NiAc₂O₄ (I4/mmm) was studied in r2SCAN+U, where its formation enthalpy equals -3.01 eV per atom. Cs₂ThI₃Cl₃ (P3) was studied in r2SCAN, where its formation enthalpy equals -2.05 eV per atom. Within r2SCAN, NaFeP (P4/nmm) (no spin) is found to have a formation enthalpy of -0.39 eV per atom. YNiAlB (Cmcm) was studied in r2SCAN, where its formation enthalpy equals -0.53 eV per atom. IrIn2 (Fddd) was studied in r2SCAN, where its formation enthalpy equals -0.25 eV per atom. Within r2SCAN, Ir₂F₉ (P1) is found to have a formation enthalpy of -1.56 eV per atom. NaBC (P6₃/mmc) was studied in r2SCAN, where its formation enthalpy equals -0.12 eV per atom. Within r2SCAN, WFe₄Al₂Si (P4/mmm) is found to have a formation enthalpy of -0.18 eV per atom. CsInSnCl6 (P21) was studied in HSEsol, where its formation enthalpy equals -1.43 eV per atom. NaBaVO₄ (P3) was studied in r2SCAN+U, where its formation enthalpy equals -2.76 eV per atom. KLaS₂ (R3̄m) was studied in HSEsol, where its formation enthalpy equals -2.11 eV per atom. Within r2SCAN+U, Ag₃Mn₂Sb₃O₁₂ (R3) is found to have a formation enthalpy of -1.39 eV per atom. Within r2SCAN, BaTe (F4̄3m) is found to have a formation enthalpy of -1.79 eV per atom. Measurements on BaTe (Fm-3m) find a formation enthalpy of -64.4 kcal/mol (298 K). Within r2SCAN, Pt₄Sb₂Te₂Cl (P2/m) is found to have a formation enthalpy of -0.44 eV per atom. Cs₂LiYI₆ (Fm3̄m) was studied in r2SCAN+rVV10, where its formation enthalpy equals -1.67 eV per atom. LuIr2Te4I3 (P-1) was studied in r2SCAN+D4, where its formation enthalpy equals -0.76 eV per atom. NaB₅C (P4/mmm) was studied in r2SCAN, where its formation enthalpy equals -0.14 eV per atom. Cs₂PbPdCl₆ (Fm3̄m) was studied in r2SCAN+rVV10, where its formation enthalpy equals -1.61 eV per atom. Na₅Sc₃Zr₂Se₁₀ (C2/m) (nonmagnetic calculation) was studied in r2SCAN+rVV10, where its formation enthalpy equals -1.72 eV per atom. Within r2SCAN, LaPtIn₂ (Cmcm) is found to have a formation enthalpy of -0.87 eV per atom. Within r2SCAN, MnCo₂B (Pna2₁) is found to have a formation enthalpy of -0.15 eV per atom. Within r2SCAN+rVV10, SnBr₂ (P3̄m1) is found to have a formation enthalpy of -0.78 eV per atom. When SnBr2 (Pnma) is measured, the formation enthalpy is -61 kcal/mol. Mn₃AgC (Pm3̄m) was studied in r2SCAN, where its formation enthalpy equals -0.04 eV per atom. Within r2SCAN, KMgAl₂P₃ (P4₂/mmc) is found to have a formation enthalpy of -0.68 eV per atom. Within r2SCAN, Gd₂Cu₁₀P₇ (P3̄m1) is found to have a formation enthalpy of -0.48 eV per atom. Within r2SCAN+U, CuTiCl₆ (P2₁) is found to have a formation enthalpy of -1.30 eV per atom. Within PBE, Li₂V₅F₁₂ (P2) is found to have a formation enthalpy of -2.54 eV per atom. HoCrTeO₆ (P3̄1c) was studied in r2SCAN+U, where its formation enthalpy equals -2.42 eV per atom. Within vdW-DF3-opt2, CsAuSe₃ (C2/c) is found to have a formation enthalpy of -0.49 eV per atom. Within r2SCAN, Rb₅Tl₂In₂I₉ (Immm) is found to have a formation enthalpy of -1.23 eV per atom. Within PBE, Be(H₂PO₂)(OH) (I2₁2₁2₁) is found to have a formation enthalpy of -1.42 eV per atom. Within r2SCAN+rVV10, Cs₃CuO₃ (P6₃/m) is found to have a formation enthalpy of -1.19 eV per atom.